Calculated properties

Formula & Space group & Case & Functional & Remark & Computed minimum direct energy gap [eV] & observed \\
\hline
Sc₂InGaO₆ & R3, rhombohedral & - & DFT (LDA) & - & 3.215 & - \\
SnTiSSe₃ & P3m1, trigonal & - & DFT-r2SCAN & doubtful: the gap is so narrow that the bands may be crossed or inverted & 0.391 & - \\
KAsCO & R3m, rhombohedral & - & SCAN & - & 3.526 & - \\
GeSi3 & R3m & +1.5% biaxial strain in the (0001) plane, other dimensions held & GFN1-xTB (tight binding) & - & 0.902 & - \\
cubic cesium lead chloride & Pm-3m, cubic & - & HSE06+D3(BJ) & - & 2.907 & - \\
TiC₃O₈ & C2, monoclinic & - & DFT-HSE06 & - & 4.319 & - \\
Ga₇AlSb₈ & P3m1, trigonal & - & PW91 & doubtful: the gap is so narrow that the bands may be crossed or inverted & 0.108 & - \\
cubic perovskite BTO & - & biaxial ε∥ = -1.6%, (001) plane & GW (G0W0 from PBEsol) & - & 3.304 & unstrained BaTiO3 (Pm-3m): band gap 3.41 eV (thermal gap from high-temperature equilibrium conductivity (above 600 C), conductivity minimum vs PO2) \\
In₄GaAlN₆ & Cm, monoclinic & - & DFT-PBEsol & - & 0.613 & - \\
Sn3S2Se4 & C2/m & +1% biaxial strain in the (100) plane & DFT (LDA) & - & 0.516 & - \\
SnHfO3 & Pm-3m & at 3 GPa & DFT (LDA) & - & 1.717 & - \\
NaReS₄ & I4₁/amd, tetragonal & - & SCAN & - & 0.467 & - \\